Calculated properties

Formula & System & Method & Remark & Result \\
\hline
Cl interstitial in 4:1:1 (In:Ga:Zn) amorphous In-Ga-Zn oxide & at a site where it rests at charge -1 as a chloride ion, with Cl bonded to Zn at 2.40 Å, In at 2.55 Å, In at 2.78 Å, In at 2.98 Å, Fermi level at the conduction band minimum, against ½Cl2 & hybrid DFT (HSE06) & a learned potential made the glass; not checked against measurements; one site in one model; includes a lasting rearrangement of the glass & E^f (q = -1) -0.10 eV \\
Ta-site Pd in amorphous Ta40W35Si25 & sample mean, one value per site & PBEsol on r²SCAN geometries & not checked against measurements; a learned potential made the glass; only 2 sites gave a value; sites were chosen for an easy hop of the host's atom & solute–vacancy binding energy for an adjacent Ta vacancy (positive = attraction) 0.11 eV; vacancy exchange barrier with a neighboring Ta vacancy 0.48 eV; ΔQ relative to Ta self-diffusion (ΔEm − Eb, vacancy mechanism, Eb > 0 for attraction) -0.51 eV \\